DFT results

wurtzite zinc monoxide, $\mathrm{N_{O}}$–$\mathrm{N_{O}}$ complex, charge -1, Cs symmetry, local vibrational mode: the highest of 3, shared by the defect's N and N by r2SCAN (remark: its lab check passed, but had no case like this; may lie within the host's longitudinal optical band) => harmonic vibrational frequency 613 cm-1, harmonic LVM frequency (defect nitrogen pair as ¹⁵N¹⁵N instead of ¹⁴N¹⁴N) 598 cm-1
elementary step Ru(acac)2(CO)$_{2}$* → Ru(acac)2(CO)* + CO* on Ru(0001) with 23.9 B nm⁻² preadsorbed, 1.59 nm² cell, acac: acetylacetonate by r2SCAN+rVV10//rev-vdW-DF2 (remark: the same calculation in rev-vdW-DF2 missed its lab check on clean surfaces' barriers; the barrier may be too high, as the path starts above the reactants' lowest state; the saddle has no imaginary mode on a rigid slab; the surface itself rearranges; the search may have missed a lower arrangement of the layer) => apparent activation energy relative to the gas-phase reactant -0.95 eV, ΔE$_{TS}$ relative to the clean surface (gas-phase reference for both) 2.51 eV